Sn3VO5 (P21/c); r2SCAN+U+rVV10; largest atomic moment 1.47 μB; magnetisation 0.00 T; lead of parallel spins over the best other order -10 meV per magnetic atom
Ti₃BC (Cmcm); DFT (r2SCAN); shear modulus 131 GPa; Young's modulus 321 GPa
LaIn₂ intermetallic (Imma); DFT (r2SCAN); density 7.17 g/cm³; energy above competing phases -14 meV/atom; cohesive energy 3.58 eV/atom; states at Fermi level 0.43 per eV per atom
θ-Al2O3 (C2/m); r2SCAN+rVV10; density 3.64 g/cm³; cohesive energy 6.54 eV/atom [experiment: density 3600 kg/m³, or 3.6 g/cm³ (θ, approximate value); Al2O3 (hexagonal, R-3c): cohesive energy 6.342 eV per atom (0 K)]
LaSb₂ (lanthanum diantimonide) (C2/m), nonmagnetic calculation; r2SCAN+rVV10; volume 29.9 Å³/atom
zinc molybdenum oxide Zn₂MoO₅ (C2); DFT (r2SCAN); shear modulus 43 GPa; Young's modulus 117 GPa
Ge₂S₃F₂ (C2/c); r2SCAN+rVV10; density 3.21 g/cm³; energy above competing phases 20 meV/atom; cohesive energy 3.89 eV/atom
SrTiO (Pmma); DFT (r2SCAN); formation energy -1.93 eV/atom
molybdenum rhenium oxide Mo₃ReO₁₂ (P1); r2SCAN+U; shear modulus 56.5 GPa; Young's modulus 115 GPa
cobalt hafnium niobium nitride Co₂Hf₂NbN₅ (R-3m); DFT (r2SCAN); volume 11.4 Å³/atom
copper hafnium oxide Cu₃HfO₅ (P1); DFT (r2SCAN); magnetic moment 0.00 μB/atom
niobium manganese carbide Nb₃Mn₂₀C₆ (Fm-3m); DFT (r2SCAN); largest atomic moment 3.06 μB; magnetisation 0.00 T; size of the spin polarisation at Fermi level 0.00 %; lead of parallel spins over the best other order -31 meV per magnetic atom
indium aluminum titanium oxide InAl₂TiO₆ (P-31m); r2SCAN+U; magnetic moment 0.00 μB/atom
strontium vanadium oxide Sr₂VO₄ (I4/mmm); r2SCAN+U; largest atomic moment 0.77 μB; magnetisation 0.00 T; lead of parallel spins over the best other order -9 meV per magnetic atom
Co2Au2Se5 (Pm); r2SCAN+rVV10; formation energy -0.22 eV/atom
AuSn₂SiAs₃ (R3m); r2SCAN+rVV10; magnetic moment 0.00 μB/atom